crystal	space group	case	experimental value	theory	remark	result
niobium diselenide	P63/mmc, #194	freestanding sheet, 4 ML	-	SCAN	-	density of states N(E) averaged over approximately EF ± 0.2 eV 0.831 states/eV per atom
As2S3	P-1	sheet, 1 layer	-	PBE+D3(BJ)	-	mean nearest-neighbour (NN) spacing 2.284 Å; geometric thickness (center to center of the outermost atoms) 2.563 Å; unit-cell edge length a 5.873 Å; unit-cell parameter b 8.572 Å
CoTi	Pm-3m, #221	(110) slab, 16.6 Å slab	bulk CoTi (Pm-3m): band gap = 0 eV (a metal, no gap)	GGA-PBEsol	-	calculated E_gap 0.00 eV
Ba2MoWO8	I-4, #82	-	-	r²SCAN	doubtful	direction-averaged hole mass mh (harmonic mean) 3.485 m_0